First-principles data

Calculations on PdFe3N (#221) (-1.2% biaxial strain in the (001) plane) with PBE yield a theoretical E_gap of 0.00 eV.